When Ta segregant at the N-terminated Mo(110)/TiN(111) coincidence interface (optimal segregation site, A = 0.98 nm² per solute, coincidence lattice of 14:13 surface meshes, azimuthal rotation 0.8°, TiN strained by 0.2% and -2.7%) is calculated with r2SCAN (remark: an idealized interface, with no sites tried inside the TiN), the shortest Ta-N distance from the solute is 2.09 Å, the shortest Ta-Mo distance from the solute is 2.69 Å, the Bader charge of the Ta solute is 1.39 e, the Hirshfeld magnetic moment of the Ta solute is 0.00 μB and the Voronoi volume of the Ta solute is 13.6 Å³. When Ta at the coincidence interface of Ru(0001) with β-Si3N4(0001) (optimal segregation site, A = 1.58 nm² per solute, coincidence lattice of 25:3 surface meshes, azimuthal rotation 30°, Si3N4 strained by 2.6% and 2.6%) is calculated with r2SCAN (remark: an idealized interface, with no sites tried inside the Si3N4), the shortest Ta-N distance from the solute is 2.04 Å, the shortest Ta-Ru distance from the solute is 2.67 Å, the Bader charge of the Ta solute is 1.59 e, the Hirshfeld magnetic moment of the Ta solute is 0.00 μB and the Voronoi volume of the Ta solute is 15.0 Å³.